Simulation summary

Task: estimate the GGA-PBEsol result for Pb$_4$SnS$_5$(110) surface in No. 12 (7.8-Å-thick slab).
Answer: electron affinity 3.71 eV

Task: estimate the GGA-PBEsol result for SrPS$_4$(010) surface in No. 2 (12.7-Å-thick slab).
Answer: electron affinity 4.22 eV

Task: estimate the rSCAN result for Sr$_3$SSe$_2$(010) surface in No. 71 (9.2-Å-thick slab).
Answer: electron affinity 1.99 eV

Q: What does r²SCAN+rVV10 give for cation-ordered orthorhombic ZnTiN$_2$(010) surface (9.7-Å-thick slab)?
A: The electron affinity is 2.55 eV.

Q: What does GGA-PBEsol give for Cs$_2$AgAuCl$_6$(100) surface in No. 139 (10.8-Å-thick slab)?
A: The electron affinity is 5.23 eV.

Q: What does HSE give for Si substituting for As (6-fold site) in a sheet of As2Se3 (6.25% Si)?
A: The electron affinity is 4.30 eV.

Q: What does HSE give for InMnGaF$_6$(11$\bar{2}$0) surface in No. 149 (5.4-Å-thick slab)?
A: The electron affinity is 2.00 eV.

Q: What does r²SCAN give for MgCN$_2$(10$\bar{1}$0) surface in No. 166 (7.5-Å-thick slab)?
A: The electron affinity is 3.56 eV.

Q: What does HSE give for the (110) surface of CaY2Se4 in Imma (14.5 Å film)?
A: The electron affinity is 3.39 eV.

Q: What does r²SCAN give for the (010) surface of ScPdP in Pnma (7.6 Å film)?
A: The electron affinity is 3.78 eV.

Q: What does HSE give for NaAcPo$_2$(11$\bar{2}$0) surface in No. 166 (4.8-Å-thick slab)?
A: The electron affinity is 2.71 eV.

Task: estimate the GGA-PBEsol result for LiN$_3$(11$\bar{2}$0) surface in No. 166 (6.5-Å-thick slab).
Answer: electron affinity 2.19 eV

Q: What does GGA-PBEsol give for LiLa$_2$SbO$_6$(010) surface in No. 14 (5.7-Å-thick slab)?
A: The electron affinity is 3.18 eV.

Task: estimate the HSE result for YSc$_5$P$_6$(010) surface in No. 12 (5.6-Å-thick slab) (remark: doubtful).
Answer: electron affinity 4.26 eV

Task: estimate the r²SCAN result for an isolated sheet of TiCl$_3$ in No. 15 (1-layer slab).
Answer: electron affinity 5.12 eV

Q: What does r²SCAN+D3(BJ) give for Ca$_4$AuSnN$_2$(110) surface in No. 38 (5.7-Å-thick slab)?
A: The electron affinity is 2.41 eV.

Task: estimate the LDA result for an isolated sheet of Bi$_2$Sb$_2$STe$_5$ in No. 8 (1-layer slab).
Answer: electron affinity 4.60 eV

Task: estimate the HSE result for the (010) surface of InAl3AsSb3 in Cm (8.7 Å film).
Answer: electron affinity 3.89 eV

Q: What does HSE12 give for FeSeS(001) surface in No. 198 (8.3-Å-thick slab)?
A: The electron affinity is 3.15 eV.

Task: estimate the r²SCAN+rVV10 result for the (11-20) surface of Cs5CuBi2 in R-3m (16.1 Å film).
Answer: electron affinity 1.83 eV

Q: What does r²SCAN+D3(BJ) give for KYO$_2$(11$\bar{2}$0) surface in No. 194 (5.1-Å-thick slab)?
A: The electron affinity is 1.04 eV.

Q: What does HSE give for the (010) surface of SnGe3Se3Te in Cm (8.1 Å film)?
A: The electron affinity is 3.82 eV.

Q: What does HSE give for Ruddlesden-Popper Sr$_2$TiO$_4$(100) surface in No. 139 (7.7-Å-thick slab)?
A: The electron affinity is 1.06 eV.

Q: What does WC give for a (100)-oriented film of Pb$_4$CdTe$_5$ (approximately 8 Å thick, {322} in cubic notation, with selenium replacing the outermost tellurium)?
A: The electron affinity is 4.08 eV.

Q: What does HSE06+D3 give for an isolated sheet of ZrSnS$_3$Se in No. 31 (number of layers: 3) (remark: doubtful)?
A: The electron affinity is 5.97 eV.

Q: What does HSE give for HfO$_2$(100) surface in No. 31 (5.1-Å-thick slab)?
A: The electron affinity is 1.94 eV.
When HfO2 (phase not stated) is measured, the electron affinity is 2.7 eV.

Task: estimate the GGA-PBEsol result for tetragonal Ag$_2$CdI$_4$(101) surface in No. 121 (5.7-Å-thick slab).
Answer: electron affinity 3.43 eV

Task: estimate the HISS result for orthorhombic CaH₄Pt(1 0 0) surface in Immm (film thickness 11.6 Å).
Answer: electron affinity 3.46 eV

Q: What does r²SCAN give for InAl$_2$Sb$_3$(100) surface in No. 5 (20.0-Å-thick slab)?
A: The electron affinity is 3.93 eV.

Task: estimate the WC result for LiMgCl$_2$Br(010) surface in No. 11 (5.6-Å-thick slab).
Answer: electron affinity 2.13 eV

Task: estimate the LDA result for Cs$_2$HgClBr$_3$(100) surface in No. 71 (10.9-Å-thick slab).
Answer: electron affinity 4.07 eV

Q: What does r²SCAN give for InGaAlAs$_3$(11$\bar{2}$0) surface in No. 156 (8.2-Å-thick slab)?
A: The electron affinity is 3.90 eV.